Computed values

LC-ωPBE-D3(BJ)/SMD//B3LYP-D4 with no outer waters predicts that the aqueous half-reaction [RuF(OH)4(H2O)]⁻ + H⁺ + e⁻ ⇌ [RuF(OH)3(H2O)2]⁻ (remark: the same calculation in ωB97M-V/SMD missed its lab check; the method's mean absolute error on like measurements is 0.44 V) has an E°_red (vs. SHE) of 0.38 V.
HSE06 on r2SCAN geometries predicts that an O atom (bonded to 4 In; 3.00 Å from the defect) at interstitial H (charge +1; as a hydroxyl; nearest metals In at 2.7 Å, Ga at 2.7 Å, In at 2.8 Å, In at 2.8 Å and Ga at 3.2 Å) in In-Ga-Zn oxide (amorphous, 4:2:3 metal atomic ratio) (remark: such values missed their lab check; a learned potential made the glass) has a ¹⁷O quadrupolar coupling constant C_Q of 2.01 MHz.